amorphous Ga2O3, O atom (bonded to 3 Ga; 3.00 Å from the defect) at interstitial H (charge +1; as a hydroxyl; nearest metals Ga at 2.3 Å, Ga at 2.4 Å, Ga at 2.7 Å, Ga at 2.7 Å and Ga at 3.0 Å) / r2SCAN (remark: not checked against measurements; a learned potential made the glass; without the cell's charged background, about 0.2 eV higher per unit of positive charge; with the core hole its sign may differ) / initial-state O 1s binding-energy shift (relative to its element's mean in the defect-free film): 0.77 eV / initial-state O 1s binding-energy shift (relative to the same atom without the defect): 0.11 eV
amorphous InGaO_x (In/Ga = 1/1), O atom (bonded to 2 Ga; to 1 In and 2 Ga without the defect; 1.87 Å from the defect) at an O vacancy with one H 4.3 Å away (charge -1; as H on metal; the missing O was bonded to 1 In and 2 Ga; the metals nearest to the vacant site are Ga at 1.6 Å, Ga at 1.7 Å, In at 1.8 Å, Ga at 2.7 Å and Ga at 4.2 Å) / r2SCAN (remark: not checked against measurements; a learned potential made the glass; metals trap two of the electrons, and in HSE06 such forms are almost never as stable as charge +1; without the cell's charged background, about 0.2 eV higher per unit of positive charge; with the core hole its sign may differ) / initial-state O 1s binding-energy shift (relative to its element's mean in the defect-free film): -0.41 eV / initial-state O 1s binding-energy shift (relative to the same atom without the defect): -0.06 eV
amorphous GaZnO_x (Ga/Zn = 1/2), O atom (bonded to 2 Ga and 2 Zn; 3.87 Å from the defect) at an O vacancy holding two H (charge 0; as two H on metals; the missing O was bonded to 4 Zn; nearest metals Zn at 1.6 Å, Zn at 1.8 Å, Zn at 2.3 Å, Zn at 2.6 Å and Zn at 3.4 Å) / r2SCAN (remark: not checked against measurements; a learned potential made the glass; with the core hole its sign may differ) / initial-state O 1s binding-energy shift (relative to its element's mean in the defect-free film): 0.03 eV / initial-state O 1s binding-energy shift (relative to the same atom without the defect): -0.06 eV
amorphous In-Zn oxide (In:Zn = 1:1), O atom (bonded to 3 In; 3.60 Å from the defect) at interstitial H (charge -1; as H on metal; nearest metals In at 1.8 Å, Zn at 2.6 Å, In at 3.1 Å, Zn at 3.1 Å and Zn at 3.1 Å) / r2SCAN (remark: not checked against measurements; a learned potential made the glass; usually not the lowest form at this charge; without the cell's charged background, about 0.2 eV higher per unit of positive charge; with the core hole its sign may differ) / initial-state O 1s binding-energy shift (relative to its element's mean in the defect-free film): -0.23 eV / initial-state O 1s binding-energy shift (relative to the same atom without the defect): 0.00 eV
non-crystalline In–Ga–Zn oxide with [In]:[Ga]:[Zn] = 2:1:2, O atom (bonded to 2 In and 2 Zn; 3.50 Å from the defect) at interstitial H (charge +1; as a hydroxyl; nearest metals Zn at 2.5 Å, Zn at 2.6 Å, In at 2.8 Å, In at 2.8 Å and In at 3.2 Å) / r2SCAN (remark: not checked against measurements; a learned potential made the glass; includes a lasting rearrangement of the glass; without the cell's charged background, about 0.2 eV higher per unit of positive charge; with the core hole its sign may differ) / initial-state O 1s binding-energy shift (relative to its element's mean in the defect-free film): 0.11 eV / initial-state O 1s binding-energy shift (relative to the same atom without the defect): 0.49 eV
amorphous InZnO_x (In/Zn = 1/5), O atom (neighbours Zn at 1.93 Å (which has 4 O), Zn at 1.95 Å (4 O), Zn at 1.99 Å (4 O), Zn at 2.04 Å (3 O); 2.34 Å from the defect) at an O vacancy holding one H (charge -1; as H on metal; the missing O was bonded to 1 In and 3 Zn; nearest metals Zn at 1.6 Å, Zn at 1.9 Å, In at 2.1 Å, Zn at 2.5 Å and Zn at 3.1 Å) / r2SCAN (remark: not checked against measurements; a learned potential made the glass; it may ionize in a larger cell; metals trap two of the electrons, and in HSE06 such forms are almost never as stable as charge +1; without the cell's charged background, about 0.2 eV higher per unit of positive charge; with the core hole its sign may differ) / initial-state O 1s binding-energy shift (relative to its element's mean in the defect-free film): -0.01 eV / initial-state O 1s binding-energy shift (relative to the same atom without the defect): -0.39 eV
amorphous InZnO_x (In/Zn = 1/2), O atom (bonded to 2 In and 2 Zn; 3.40 Å from the defect) at interstitial H (charge -1; as a hydroxyl; nearest metals In at 2.4 Å, Zn at 2.5 Å, Zn at 2.5 Å, In at 2.6 Å and Zn at 3.4 Å) / r2SCAN (remark: not checked against measurements; a learned potential made the glass; it may ionize in a larger cell; metals trap two of the electrons, and in HSE06 such forms are almost never as stable as charge +1; without the cell's charged background, about 0.2 eV higher per unit of positive charge; with the core hole its sign may differ) / initial-state O 1s binding-energy shift (relative to its element's mean in the defect-free film): 0.04 eV / initial-state O 1s binding-energy shift (relative to the same atom without the defect): 0.00 eV
non-crystalline In–Ga–Zn oxide with [In]:[Ga]:[Zn] = 1:4:1, O atom (bonded to 3 Ga; 3.54 Å from the defect) at an O vacancy (charge 0; the missing O was bonded to 3 Ga; nearest metals Ga at 1.2 Å, Ga at 1.7 Å, Ga at 3.0 Å, Zn at 3.1 Å and Ga at 3.5 Å) / r2SCAN (remark: not checked against measurements; a learned potential made the glass; with the core hole its sign may differ) / initial-state O 1s binding-energy shift (relative to its element's mean in the defect-free film): 0.08 eV / initial-state O 1s binding-energy shift (relative to the same atom without the defect): -0.13 eV